Calculated properties

formula & system & functional & remark & segregation energy, E(La at site) − E(La at slab centre) [eV per La] \\
\hline
a free-standing (001) film of 6 cation layers cut from polar orthorhombic (Pca21) ZrO2 & polar axis c, 1×2 cell, with 2 × (OH⁻ added on the positive face and H⁺ added on the negative face), doped with 1 La for Zr and 1 interstitial H per 53 Å² cell, dopants in the outermost cation layer at the polarization's positive face & PBEsol on r2SCAN+rVV10 geometries & the same calculation in r2SCAN+rVV10 missed its lab check; includes a rearrangement of a face with the dopants in the middle & -1.265 \\